Computed values

HSE06 hybrid DFT predicts that a neutral vacant Se site (VSe) in Pb4S3Se (#2) (cell size N_atoms = 32) has a calculated maximum bandgap in the neighbourhood of the Fermi energy of 0.433 eV and a calculated energy gap between occupied and unoccupied states of 0.433 eV.

r2SCAN meta-GGA predicts that KAuCl2 (C2/m) (remark: without LO-TO splitting) has a highest Γ-point phonon frequency of 335 1/cm.

HSE06 hybrid DFT gives a neutral vacant Zr site (VZr) in ZrNb5N6 (#187) (cell size N_atoms = 48) a near-Fermi-level density of states (DOS, window half-width ≈ 0.4 eV) of 0.185 states/eV per atom.

DFT (PBEsol) predicts that SiSO (#24) has a bulk modulus B of 30 GPa.